Simulation summary

Q: What does PBE+D3(BJ) give for a neutral Hf vacancy defect (site 3 of 3) in ZrHf3Se8 (space group No. 10) (24-atom cell) (remark: doubtful: the moment doesn't fit the electron count, so bands are partly filled on this k-mesh)?
A: The net spin magnetization integrated over the cell is 1.165 μB and the largest atomic spin magnetic moment is 0.117 μB.

Task: estimate the DFT (PBE) result for N substituting for O (next to 3 Mg and 3 Zn) in Mg3ZnO4 (space group P21/m) (1 in 16) (remark: doubtful).
Answer: net spin magnetization integrated over the cell 1 μB

Q: What does r2SCAN meta-GGA give for Ge substituting for P (site 2 of 3) in Al4P3As (space group R3m) (1 in 12) (remark: doubtful: the moment doesn't fit the electron count, so bands are partly filled on this k-mesh)?
A: The net spin magnetization integrated over the cell is 0.781 μB and the largest atomic spin magnetic moment is 0.194 μB.

Task: estimate the r2SCAN meta-GGA result for As substituting for S (site 4 of 4) in KCrP2S7 (space group C2) (14.3% As).
Answer: net spin magnetization integrated over the cell 2 μB and largest atomic spin magnetic moment 2.673 μB

Q: What does DFT (PBEsol) give for N-site S (site 3 of 4) in α-silicon nitride (space group No. 159) (1 in 16)?
A: The net spin magnetization integrated over the cell is 1 μB and the largest atomic spin magnetic moment is 0.091 μB.

Q: What does DFT (PBEsol) give for a neutral As interstitial in CuPt-ordered In2PAs (28-atom cell) (remark: doubtful: the moment doesn't fit the electron count, so bands are partly filled on this k-mesh)?
A: The net spin magnetization integrated over the cell is 0.750 μB and the largest atomic spin magnetic moment is 0.144 μB.

Q: What does optB88-vdW give for a neutral Mo vacancy defect in MoSSe (space group No. 186) (24-atom cell) (remark: doubtful: the moment doesn't fit the electron count, so bands are partly filled on this k-mesh)?
A: The net spin magnetization integrated over the cell is 1.147 μB and the largest atomic spin magnetic moment is 0.169 μB.

Task: estimate the DFT (PBE) result for O-site Cl (next to 2 Fe and 1 Nb) in iron(III) niobate (space group No. 65) (under +2% of biaxial strain in the (001) plane ({001} on the underlying tetragonal axes), 1 in 16) (remark: not the ground state).
Answer: net spin magnetization integrated over the cell 18.98 μB and largest atomic spin magnetic moment 3.882 μB